Simulation summary

Calculations on the reaction C2H5* + H2 → C2H6 + H* at a full inhibitor layer of iodoethane (bound by EtI + H* → C2H5* + HI; 4.5 per nm²) on OH-terminated amorphous Al₂O₃ (7.2 OH nm⁻²) (1.11 nm² of surface per supercell) with rev-vdW-DF2//r²SCAN+rVV10 (remark: r2SCAN+rVV10 missed its lab check on layers' densities and losses; one patch of a glass that a learned potential made; the slab has a lower form) yield an activation energy from the adsorbed state of 3.43 eV, an E_TS relative to the separated reactants of 3.31 eV and a reaction energy from the separated reactants to the separated products of -1.07 eV. With ωB97M-V//ωB97X-D3(BJ), we obtain for gaseous Co(NMe2) (name: (dimethylamido)cobalt) (remark: a ground state's spin is unsure; spin-contaminated; not a one-electron transition, so may not be a spectrum's first strong band) an energy of the relaxed cation relative to the cation at the neutral geometry of -0.02 eV. Calculations on Mn substituting for Rh at the Σ5 (310)[001] symmetric tilt grain boundary in RhAl with the CsCl structure (Γ = 1/0.84 atoms/nm²) with RPBE (remark: not checked against measurements) yield a Rice-Wang change in cleavage work per impurity atom (negative when embrittling), impurity at its minimum-energy site on either cleaved surface of -0.89 eV. Calculations on NF₃ on the hydroxylated (-111) facet of monoclinic-phase ZrO₂ bearing 4.5 bridging OH nm⁻² (molecular adsorption, coverage 0.75 nm⁻²) with r²SCAN+rVV10 (remark: at best metastable, as a reacted form is lower in r2SCAN+rVV10) yield a shortest interfacial N-Zr bond, adsorbate N to substrate Zr of 2.69 angstrom and a largest F-N bond length change, adsorbed minus free molecule of -0.016 angstrom. With r²SCAN, we obtain for an H atom (neighbours Zn at 1.69 Å (which has 3 O), Zn at 1.77 Å (3 O), In at 2.34 Å (4 O); nearest O at 2.73 and 2.75 Å) at an O vacancy holding one H (charge +1; as H on metal; the missing O was bonded to 1 In and 3 Zn; nearest metals Zn at 1.7 Å, Zn at 1.9 Å, In at 2.2 Å, Zn at 2.5 Å and Ga at 3.6 Å) in amorphous In-Ga-Zn oxide (In:Ga:Zn = 1:1:4) (remark: such values missed their lab check, which had only other elements; a learned potential made the glass) a C_Q(²H) of -0.040 MHz and a η (EFG) of 0.89. Calculations on wurtzite AlN with charge-compensating vacancies on 4.17% of cation sites and 4.17% of N sites (fully relaxed Al₄₆N₄₆ supercell, single-domain) with r²SCAN+rVV10 yield a piezoelectric strain constant d33 of 6.6 pm/V, a piezoelectric strain constant d31 of -2.5 pm/V, a piezoelectric strain constant d15 of -2.4 pm/V and a d33,f piezo coefficient of a clamped thin film (c-axis direction) of 4.96 pm/V. With ωB97M-V//r²SCAN+rVV10 with a CCSD(T) cluster correction, we obtain for the reaction H2(g) + Cl* → H* + HCl(g) (exchange with a surface group; the two bonds swap partners) at a surface Si atom on Si(001)-2x1:Cl containing one C atom in the subsurface position right below the reaction site (slab model with a 2.36 nm² lateral cell) (remark: not checked against measurements) an E_ads before reaction (negative = bound) of -0.04 eV, a reaction energy from separated reactants to separated products of 0.67 eV, an energy of the adsorbed products relative to the separated reactants, before desorption of 0.52 eV and an E_des of the gaseous product of 0.15 eV. Calculations on the unimolecular decomposition of IrCl₂Br₂(g) to IrCl₂Br(g) and Br(g) with ωB97M-V//ωB97X-D3(BJ) (remark: not checked against measurements; a ground state's spin is unsure) yield a bond dissociation energy D_0 of 1.59 eV. With r²SCAN with semicore states, we obtain for an O atom (bonded to 2 In and 1 Ga at 1.94 to 2.07 Å) in a-InGaZnO (In:Ga:Zn = 3:2:1) (pristine structure from quench run 2) (remark: such values missed their lab check; a learned potential made the glass) a C_Q(¹⁷O) of 5.84 MHz. Calculations on silicon nitride (No. 176) (β-Si₃N₄ structure, under hydrostatic tensile stress) with GGA-PBEsol (remark: not checked against measurements) yield an ideal hydrostatic tensile strength (first maximum of the true stress) of 41.4 GPa and a mean linear engineering strain at peak stress of 13 %. With r²SCAN-D4/SMD//B3LYP-D4, we obtain for the aqueous cleavage of the Si-O bond of SiF3-OSi(OSiH3)3 (a cluster model of SiO2) by F⁻ (3 further explicit waters, etchant at 1 mol/L, associative path) (remark: this method missed its lab check; no saddle was found, so a constrained structure stands in for it) a free energy of the Si–F bond-forming transition state TS1 relative to the isolated reactants at 25 °C of 25.7 kJ/mol. Calculations on anti-NiAs-type rhodium monoboride (r2SCAN-optimized geometry) with HSE yield a ρ₀λ product along a (constant mean free path approximation) of 25.2 ×10⁻¹⁶ Ω m², a resistivity–mean free path product for transport along c, constant-λ approximation of 13.6 ×10⁻¹⁶ Ω m² and a ratio λ/⟨σ⟩ of mean free path to direction-averaged conductivity (constant λ) of 19.6 ×10⁻¹⁶ Ω m².